DFT results

Compound & Symmetry & Case & Method & Remark & Result \\
\hline
ordered PbS$_{0.25}$Te$_{0.75}$ & C2/m, no. 12 & - & PBEsol & - & volume 31.1 Å³/atom \\
Ta$_{4}$W$_{5}$ & P-3m1, no. 164 & (10-10) face, 15.7 Å slab & r2SCAN & - & work function 4.13 eV \\
Ruddlesden–Popper Sr3Ti2O7 & I4/mmm & Br substituting for O (site 2 of 3), 1 in 14 & HSE06 & doubtful & net spin moment of the cell 0.000 μB; largest spin moment on one atom 0.000 μB \\
Li$_{2}$CuSn$_{2}$ & - & (001)-oriented film, roughly 10 angstroms thick & LDA & - & density of states within about 0.2 eV of the Fermi level 0.514 states/eV per atom \\
ordered Hg$_{0.5}$Zn$_{0.5}$C$_{2}$N$_{2}$S$_{2}$ & P1, no. 1 & Te at the S position, substitution level 1/8 & HSE06 & doubtful: it includes the strain energy of another functional's geometry & substitution energy 0.58 eV \\
Cs3Ag3P2 & R-3m & - & PBEsol & doubtful & mean electron effective mass 0.31 m_e \\
tetragonal Pd2ErSi2 & #139 & substitutional Ca on the Er site, 1 of 5 replaced & r2SCAN & - & substitution energy 0.03 eV \\
Y$_{4}$SeS$_{2}$ & R-3m, no. 166 & (10-11) face, 13.3 Å slab & PET-OMat-S (machine-learned potential) & - & surface energy 0.90 J/m2 \\
Mg$_{3}$Ru$_{3}$Ga$_{2}$B & P31m, no. 157 & Si at the Ga position, substitution level 1/6 & PET-MAD-S 1.6 (machine-learned potential) & - & substitution energy -0.33 eV \\
Ca$_{2}$CoNi$_{3}$As$_{4}$ & C222, no. 21 & Mn at the Ni position (4-fold site), substitution level 1/9 & PBEsol & doubtful & density of states within about 0.4 eV of the Fermi level 0.577 states/eV per atom; spin polarisation near the Fermi level -8.99 %; net spin moment of the cell 0.571 μB; largest spin moment on one atom 2.074 μB \\
LaY5AsP5 & P1 & - & BEEF-vdW & doubtful: it includes the strain energy of another functional's geometry & energy of mixing from LaY5As6 and LaY5P6 in the C2/m structure 2.784 meV/atom \\
Sc$_{2}$Ir$_{3}$Rh$_{3}$B$_{4}$ & P2/m, no. 10 & Co at the Rh position (site 1 of 3), substitution level 1/6 & PBEsol & - & lattice constant a 5.282 Å; lattice constant b 3.036 Å; lattice constant c 9.240 Å; mean distance from the doped site to its 4 nearest neighbours 2.062 Å; change in volume per atom -1.580 % \\
Hf$_{6}$InN & R-3, no. 148 & - & r2SCAN & - & volume 19.6 Å³/atom \\
Bi$_{2}$SSeI$_{2}$ & - & Br at the I position (site 2 of 2) in a sheet, substitution level 1/12 & HISS & - & calculated widest gap near the Fermi level 2.436 eV; calculated gap between filled and empty levels 2.436 eV \\
YHfCoAs$_{2}$ & P6$_{3}$mc, no. 186 & neutral As-on-Co antisite defect, 30-atom host supercell & r2SCAN & - & mean outward shift of the defect site's first shell of neighbours 0.045 Å; largest shift of a host atom 0.325 Å \\
gamma-titanium monoaluminide & P4/mmm, no. 123 & Y at the Ti position, substitution level 1/16 & r2SCAN+SOC & - & density of states within about 0.4 eV of the Fermi level 0.818 states/eV per atom \\
H$_{2}$MnPO$_{5}$ & C2/c, no. 15 & - & PBEsol+DMFT & not the ground state & largest lasting moment of a d shell in the paramagnet 3.920 μB; largest instantaneous moment of a d shell 3.993 μB \\
antiperovskite Ti$_{3}$InN & - & Rh at the Ti position, substitution level 1/24 & PBEsol & - & substitution energy 1.13 eV \\
Ti$_{2}$CrCo & P4/mmm, no. 123 & neutral missing Co atom, 32-atom supercell, elemental reference states & PET-OMat-S (machine-learned potential) & - & formation energy 1.77 eV \\
Ba$_{3}$SrAu$_{2}$O & Immm, no. 71 & - & r2SCAN & - & volume 32.1 Å³/atom \\
Nb3WSeTe7 & Cm & - & LDA & - & density of states within about 0.4 eV of the Fermi level 0.641 states/eV per atom \\
2H-moly disulfide & P6$_{3}$/mmc, no. 194 & - & r2SCAN & - & calculated widest gap near the Fermi level 1.034 eV; calculated gap between filled and empty levels 1.034 eV \\
AuSn2Sb & R3m & neutral Au vacancy, 28-atom cell, from the pure elements & SevenNet-l3i5 (machine-learned potential) & - & formation energy 0.49 eV \\
ZrICl & Cm, no. 8 & - & LDA & - & volume 26.0 Å³/atom \\
Ag$_{5}$Se$_{4}$ & I4/m, no. 87 & (001) face, 8.6 Å slab & BEEF-vdW & - & calculated band gap 0.00 eV \\
Pd$_{15}$AuIn$_{4}$ & P4/mmm, no. 123 & neutral missing Pd atom (site 1 of 6), 40-atom supercell, elemental reference states & r2SCAN & - & formation energy 1.05 eV \\
Pt$_{2}$CuZn & P4/mmm, no. 123 & Cd at the Zn position, substitution level 1/8 & PBEsol & doubtful: the average over energy may be far from the value at the Fermi level itself, and can even change the other way & density of states within about 0.4 eV of the Fermi level 0.575 states/eV per atom \\
La$_{2}$IrPt$_{3}$Si$_{4}$ & P-4m2, no. 115 & neutral C interstitial, 40-atom host supercell & PBEsol & - & density of states within about 0.4 eV of the Fermi level 0.451 states/eV per atom \\
YbIn3 & Pm-3m & (111) surface, 10.5 Å film & HISS & doubtful: it includes the strain energy of another functional's geometry & surface energy 0.68 J/m2 \\
Cs$_{2}$HOCl & - & (010)-oriented film, ≈9-Å-thick layer with the outermost Cs substituted by Rb, indices in the ordered crystal's lattice basis & LDA & - & ionization energy 4.83 eV \\
Hf$_{3}$Zr$_{2}$CN$_{4}$ & I4/mmm, no. 139 & Ta at the Zr position, substitution level 1/10 & r2SCAN & - & lattice constant a 3.227 Å; lattice constant c 22.84 Å; mean distance from the doped site to its 6 nearest neighbours 2.241 Å; change in volume per atom -0.572 % \\
MnFeCo3Ni3 & Pmmm & V substituting for Mn, 1 in 4 & LDA & doubtful & density of states within about 0.4 eV of the Fermi level 1.225 states/eV per atom; spin polarisation near the Fermi level -17.70 %; net spin moment of the cell 40.69 μB; largest spin moment on one atom 2.840 μB \\